{"compound": "low-cristobalite SiO2(101) with 4.9 single silanol groups per square nanometre", "system": "reaction Hf-O-H* + SiH3(NiPr2) → Hf-O-SiH3* + HNiPr2 (next cycle's ligand exchange; following O-H* + HfCl4 → O-HfCl3* + HCl and then O-HfCl3* + H2O → O-HfCl2(OH)* + HCl and then O-HfCl2(OH)* + H2O → O-HfCl(OH)2* + HCl and then O-HfCl(OH)2* + H2O → O-Hf(OH)3* + HCl; the grafted Hf is bonded to one O and one OH of the surface), 1.63 nm² surface cell", "method": "r2SCAN+rVV10", "remark": "this method missed its lab check on barriers", "barrier height referenced to the adsorbed state [eV]": 0.35, "transition-state energy relative to the separated reactants [eV]": -0.51, "barrier for the back reaction of the adsorbed products [eV]": 1.02, "energetic span δE, max(Ej − Ei) with state j after state i, desorption included [eV]": 0.78}
{"compound": "(OH + H)/Si(100)-(2×1) (one pair per dimer, all OH on one side of the row)", "system": "N atom (in N2, which has no bond to the surface; bonded to N; one of 2 alike) of reacted N2O (split into N2 (with no bond to the surface) and O (on Si)), θ = 0.85 nm⁻²", "method": "HSE06 ΔSCF on r2SCAN+rVV10 geometries", "remark": "not checked against measurements; other products may be lower; less sure, as electrons probably drifted into a level that the hole pulls down; a charge-transfer final state, so the main line may lie higher", "N 1s binding energy shift relative to N bonded to N in gas-phase N2O [eV]": -2.39}
{"compound": "freestanding (210)-oriented film of rocksalt MgO (Fm-3m, 16 cation layers thick)", "system": "2×1 supercell, 2 H2O adsorbed on each surface per 39 Å² cell", "method": "PBEsol on r2SCAN+rVV10 geometries", "remark": "not checked against measurements; sensitive to the arrangement of H", "absolute vacuum-level difference between the two surfaces [eV]": 0.01}
{"compound": "tungsten", "space_group": "Im-3m", "system": "oxygen interstitial defect (O_i), lowest-energy site, O coordinated by 4 W, O from H2O with H2 released", "method": "r2SCAN+rVV10 on rescaled r2SCAN geometries", "remark": "the same calculation in r2SCAN missed its lab check on heats of solution", "solution energy without ZPE correction [eV]": 3.29, "ZPE-corrected solution energy (ZPE from r2SCAN) [eV]": 3.11}